Calculated properties

compound, symmetry, system, method, remark, highest zone-center phonon frequency [cm⁻¹]
AsGaPt2Zr2, No. 122, -, r²SCAN, without LO-TO splitting, 240
In4BSb5, Imm2, -, PET-OMAD-S (machine-learned potential), without LO-TO splitting, 518
LaRh2Zn3, No. 191, uniaxially strained by +1% along [1-100], r²SCAN, without LO-TO splitting, 240
Ba3O2P2Se6, No. 164, -, MACE-MPA-0+D3(BJ) (machine-learned potential), without LO-TO splitting, 1012